DFT results

formula, space group, case, functional, remark, result
decomposition of surface-bound CH2OH to surface-bound HCHO and hydrogen adatom on Ir(111), -, -, harmonic transition-state theory on RPBE//rev-vdW-DF2, -, "log₁₀ of the forward rate constant kf (s⁻¹) at 200 °C 6.4; log₁₀ of the forward rate constant kf (s⁻¹) at 300 °C 7.5; log₁₀ of the forward rate constant kf (s⁻¹) at 400 °C 8.3; log10 of the site-normalized backward rate constant in s⁻¹ at unit coverages, 300 °C 7.6"
non-crystalline In–Ga–Zn oxide with [In]:[Ga]:[Zn] = 1:3:6, -, "O atom (neighbours Ga at 1.79 Å (which has 4 O), Ga at 1.79 Å (4 O), Zn at 2.39 Å (5 O); 2.58 Å from the defect) at an O vacancy holding one H (charge +1; as H on metal; the missing O was bonded to 1 Ga and 3 Zn; nearest metals Zn at 1.8 Å, Zn at 1.9 Å, Zn at 2.3 Å, Ga at 2.8 Å and Zn at 3.3 Å)", r²SCAN, "not checked against measurements; a learned potential made the glass; without the cell's charged background, about 0.2 eV higher per unit of positive charge; with the core hole its sign may differ", "O 1s binding energy shift in the initial-state approximation, relative to the O mean in the pristine film 0.20 eV; initial-state oxygen 1s core-electron binding energy minus that of the same atom without the defect 0.38 eV"
bare Cu(111), -, "reaction [CH3S]* + Ru(tmm)(CO)3 → [CH3S]Ru(tmm)(CO)2* + CO (Ru(tmm)(CO)3 = tricarbonyl(trimethylenemethane)ruthenium) at a full inhibitor layer of methanethiol (bound by MeSH → CH3S* + ½ H2; 6.1 per nm²), less one molecule per cell,, 1.48 nm² cell", rev-vdW-DF2//r2SCAN+rVV10, not checked against measurements; an unconfirmed saddle, "transition-state energy relative to the separated reactants 1.13 eV; ETS − EIS, with the adsorbed state as initial state (IS) 1.83 eV"
nitrogen dangling bond with two N–Si back bonds near the interface between SiO2 and Si3N4, -, "depth in a-Si3N4 = 5.1 Å, relative to interface 1", HISS, one site in one model; the same calculation in HSE06 missed its lab check, (0/-1) charge transition level above the a-Si3N4 VBM 1.81 eV
amorphous TiO2 surface bearing 4.1 OH groups per nm², -, "tetrakis(dimethylamido)titanium adsorbed on a full inhibitor layer of bis(dimethylamino)dimethylsilane (bound by SiMe2(NMe2)2 + H* → SiC4H12N* + C2H7N; 2.0 per nm²), A = 1.46 nm² per cell", transition-state theory on rev-vdW-DF2//r2SCAN+rVV10, not checked against measurements; one patch of a glass that a learned potential made; with estimated vibrations, Arrhenius parameter Ea of molecular desorption at 250 °C 0.66 eV; log10 k_des (k_des in s⁻¹) for desorption of the intact molecule at 150 °C 11.0; log10 k_des (k_des in s⁻¹) for desorption of the intact molecule at 250 °C 12.5
AlN(0001) with 75% NH2 and 25% NH3 on the top-layer Al sites, -, "reacted CF2 (turned into CHF2 (with H from the slab, on N)), areal coverage of 1.00 per square nanometer", r2SCAN on r2SCAN+rVV10 geometries, the slab has an unscreened polarization field; other products may be lower, ΔVL on adsorption with respect to the adsorbate-free substrate 0.70 eV
gas-phase dissociative electron attachment e⁻ + Cp → C5H4 (SMILES [C]1C=CC=C1) + H⁻, -, parent molecule: cyclopentadienyl radical, B2GP-PLYP-D3(BJ)//ωB97X-D3(BJ), not checked against measurements, thermochemical threshold at 0 K 4.27 eV
amorphous Ga2O3, -, "Ga atom (bonded to 5 O at 1.87 to 2.01 Å) (the higher in coupling of 2 such), defect-free, quenched sample 2", HSE06 on r2SCAN geometries, such values missed their lab check; a learned potential made the glass, C_Q (e²qQ/h) of ⁷¹Ga 23.4 MHz
GeSi3, "P-4m2, #115", "cadmium atom occupying a germanium lattice site, chemically ordered alloy", HSE06, -, "r_min(Cd–Si), charge state q = 0 2.47 Å; Cd displacement from the ideal lattice site, charge state 0 0.09 Å; r_min(Cd–Si), charge state q = -1 2.48 Å; Cd displacement from the ideal lattice site, charge state -1 0.05 Å; r_min(Cd–Si), charge state q = -2 2.48 Å; Cd displacement from the ideal lattice site, charge state -2 0.01 Å"
aqueous-phase Si–N bond breaking by H3PO4 in silicon nitride modeled by the Si(NHSiH3)F2-NHSiH3 cluster, -, "3 additional explicit water molecules, 1 M etchant, associative mechanism", LC-ωPBE-D3(BJ)/SMD//B3LYP-D4, this method missed its lab check; the change with temperature is unreliable; ωB97M-V's Si-N barriers are far below those from measured etch rates, lg(k/s⁻¹) per bond from Eyring theory at 80 °C and c(etchant) = 1 mol/L 5.9; lg(k/s⁻¹) per bond from Eyring theory at 160 °C and c(etchant) = 1 mol/L 5.3
gas-phase dissociation Zr(NMe2)2(OH) → Zr(NMe2)(OH) + NMe2, -, -, PBE0-D3(BJ)//ωB97X-D3(BJ), not checked against measurements; a ground state's spin is unsure, "bond strength (BDE, 0 K) 3.91 eV"
gas-phase dissociation Ge(OAc)2⁺ → Ge(OAc) + OAc⁺ (rearranged), -, -, ωB97M-V//ωB97X-D3(BJ), not checked against measurements, dissociation energy at 0 K 3.17 eV